When CdSn₂As₂(101̄4) (space group R3̄m, no. 166) is calculated with r2SCAN+rVV10, the E_vac − E_F is 4.6 eV.

When Bi₂GeO₅ (space group Cmc2₁, no. 36) is calculated with HSE06, the net spin moment is 0.0 μB/atom.

We ran Boltzmann equation in PET-MAD, on a structure that the potential relaxed and DFT didn't on ZnS (space group F-43m) (temperature: 300) and found that its relative coherence contribution to the lattice thermal conductivity at 300 K (BTE, machine-learned potential) is 1.21 %, its Γ_4ph/Γ_total of heat-carrying modes (300 K, BTE, ML potential) is 24.4 %, its MFP below which phonons contribute 50% of κ_lat at 300 K (ML potential, BTE) is 401.7 nm, its BTE-calculated a-axis lattice thermal conductivity κ_L at T = 300 K using a machine learning potential (MLP) is 43.45 W/m-K, its b-axis lattice thermal conductivity at 300 K (machine-learned interatomic potential, phonon BTE) is 43.45 W/m-K and its MLIP-based BTE lattice thermal conductivity along c at 300 K is 43.45 W/m-K. Experimentally, ZnS (F-43m) has a thermal conductivity of 0.27 W/(cm K) (cubic, 300 K) and a thermal conductivity of 27 W/(m K) (m-ZnS grade).

When Mg₃Rh₄Sb (space group R3̄m, no. 166) is calculated with r2SCAN, the majority-minus-minority spin polarisation of the current is 0.00 %, the minimum plasma frequency over all directions is 3.99 eV, the maximum directional plasma frequency ω_p,max is 4.02 eV, the ρ × λ is 22.1 10⁻¹⁶ Ω m², the minimum ρλ over the transport axes is 22.0 10⁻¹⁶ Ω m² and the (ρλ)_max (worst axis) is 22.2 10⁻¹⁶ Ω m².

We ran r2SCAN on the (130) surface of HfTi2C (space group Cmmm) and found that its E_vac − E_F is 4.2 eV.

We ran HSE06 on cubic double perovskite strontium aluminum niobate and found that its calculated smallest direct gap is 4.52 eV and its calculated SOC-corrected band gap is 4.48 eV.

We ran r2SCAN+rVV10 on Mg₃Ga₂Se₆(101̄0) (space group R3, no. 146) and found that its γ_surf is 0.6 J m⁻².

We ran r2SCAN on In4PS8 (space group F-43m) and found that its majority-minus-minority spin polarisation of the current is 0.00 %, its minimum plasma frequency over all directions is 2.18 eV, its maximum directional plasma frequency ω_p,max is 2.18 eV, its ρ × λ is 62.4 10⁻¹⁶ Ω m², its minimum ρλ over the transport axes is 62.4 10⁻¹⁶ Ω m² and its (ρλ)_max (worst axis) is 62.4 10⁻¹⁶ Ω m².

We ran r2SCAN on CdFeO₄ (space group P2/c, no. 13) (remark: without scattering by spins) and found that its r2SCAN phonon thermal conductivity in the a direction at 300 K from Boltzmann transport theory is 2.58 W/m-K, its lattice thermal conductivity along the b axis at 300 K (BTE, r2SCAN) is 1.92 W/m-K, its κ_ph ∥ c (300 K, BTE, r2SCAN) is 4.84 W/m-K, its directionally averaged lattice thermal conductivity κ_l at 300 K for a monoisotopic composition (Peierls–Boltzmann equation, r2SCAN) is 3.12 W/m-K and its maximum directional lattice thermal conductivity at 300 K from the Boltzmann transport equation with r2SCAN is 4.84 W/m-K.

When zirconium digermanide(001) (space group Cmcm, no. 63) is calculated with PBEsol, the γ_surf is 1.4 J m⁻².

We ran r2SCANh on RbCuO₂ (space group Cmcm, no. 63) and found that its calculated smallest direct gap is 2.88 eV, its calculated SOC-corrected band gap is 2.45 eV, its crystal density is 3.90 g cm⁻³ and its E_compound − E_competing phases is -54 meV per atom.

When TaRu₅ (space group P6̄2m, no. 189) is calculated with r2SCAN, intrinsic part, bands filled at 300 K, the σ_SH (r2SCAN, spin ∥ spin current) is 289 ħ/e S/cm and the spin Hall conductivity (r2SCAN) is 289 ħ/e S/cm.